Computed values

When Cr2Pt2AgAu3 (Fmmm) is calculated with HSE06, the calculated band gap is 0.00 eV.
We ran vdW-DF2 on InTe2 (C2/m) (remark: doubtful: this method may have relaxed the cell to another structure than the given one) and found that its calculated band gap is 0.00 eV.
When Be2Mg3Se2Te3 (R3m) (+2% biaxial strain in (0001), no Poisson relaxation) is calculated with B3LYP, the calculated band gap is 2.75 eV.
When tetragonal double perovskite Sr2ZnWO6 is calculated with HSE06, the calculated band gap is 4.54 eV.
When YRu3AlSb (P-6m2) is calculated with HSE06, the calculated band gap is 0.00 eV.
When SrB2S4 (R-3) is calculated with DSH, the calculated band gap is 4.85 eV.
We ran HSE06 on fcc Rh and found that its calculated band gap is 0.00 eV. As measured, it has a band gap of 0 eV (a metal, no gap).
We ran GW (G₀W₀@r²SCAN) on Ca4ZnTe4S (Immm) and found that its calculated band gap is 1.87 eV.
We ran HSE06+D3 on C6H11Cl3O2 (P21/c) (at 2 GPa) and found that its calculated band gap is 7.21 eV.
We ran HSE06 on Ta4Ga3Al (Pmm2) (+0.5% [001] uniaxial strain) and found that its calculated band gap is 0.00 eV.
We ran HSE06 on NiSeO3 (Pnma) (remark: not the ground state) and found that its calculated band gap is 4.17 eV.
When Hf3Zr3RuBi2 (P-62m) is calculated with r2SCAN, the calculated band gap is 0.00 eV.
We ran HSE06 on Li3SbS3 (R-3) (-2% biaxial strain in the (0001) plane) and found that its calculated band gap is 2.59 eV.
We ran SG4 on In2Ga2STe5 (Cm) and found that its calculated band gap is 0.00 eV.
When Y4CoCuS2 (Amm2) (+3% biaxial strain in the (001) plane) is calculated with WC, the calculated band gap is 0.00 eV.
When ZrTiGe (P-62m) (under 10 GPa pressure) is calculated with PBEsol, the calculated band gap is 0.00 eV.